Simulation summary

- InAlSe2 (C2/c), (001) surface, 22.1 Å film: TASK ionization potential 5.1 eV
- (100) Pb4CdTe5 surface (No. 12), film thickness 3.9 Å: DFT-r2SCAN ionization potential 4.5 eV